Calculated properties

We ran r2SCAN on tetragonal NaLaTe₂O₈ (space group I4̄, tetragonal) and found that its electron mass (in the ab plane) is 0.54 m_e and its electron mass (along c) is 0.55 m_e.

We ran r2SCAN+rVV10 shifted to the HSE06 gap on triclinic C₁₆H₁₇BrN₂O₄ (space group P1̄, triclinic) and found that its onset of direct absorption at 1 per μm is 3.35 eV, its theoretical onset above band gap is 0.04 eV, its onset of direct absorption at 10 per μm is 3.41 eV, its direct absorption at 589 nm is 0.00 per μm and its efficiency of an ideal solar cell 0.5 μm thick by direct absorption is 1.7 %.